DFT results

crystal & case & method & remark & ⁷¹Ga quadrupole coupling constant (C_Q) [MHz] & electric field gradient asymmetry parameter \\
\hline
non-crystalline InGaZnO4 formed by cooling at 270 kelvin per picosecond & Ga atom (bonded to 4 O; 3.93 Å from the defect) at an O vacancy holding one H (charge -1; as H on metal; the missing O was bonded to 2 In and 2 Zn; nearest metals Zn at 1.7 Å, Zn at 1.9 Å, In at 2.7 Å, In at 2.7 Å and Ga at 3.2 Å) & r²SCAN & such values missed their lab check; a learned potential made the glass; metals trap two of the electrons, and in HSE06 such forms are almost never as stable as charge +1; includes a lasting rearrangement of the glass & -23.6 & 0.73 \\